Simulation summary

At the PBEsol + spin-orbit coupling level, HfZnGaAl (Pmmm) shows an unscreened plasma frequency of 5.9 eV, an rms Fermi velocity √⟨v_F²⟩ of 0.93 ×10⁶ m/s, a logarithmic moment ωln of the Eliashberg function of 18 meV, a root-mean-square phonon energy ħω_2 weighted by electron–phonon coupling of 22 meV, an Eliashberg function moment 2∫ω α²F(ω) dω of 100 meV² and a median phonon energy weighted by α²F(ω)/ω of 17 meV. According to DFT (r2SCAN), MgGeB₂O₆ (C2/c) has a vibrational Helmholtz energy A_vib at 50 K of 105 meV atom⁻¹, a vibrational Helmholtz energy A_vib at 100 K of 105 meV atom⁻¹, a vibrational Helmholtz energy A_vib at 200 K of 101 meV atom⁻¹, a vibrational Helmholtz energy A_vib at 298 K of 92 meV atom⁻¹, a vibrational Helmholtz energy A_vib at 600 K of 38 meV atom⁻¹ and a vibrational Helmholtz energy A_vib at 1000 K of -84 meV atom⁻¹.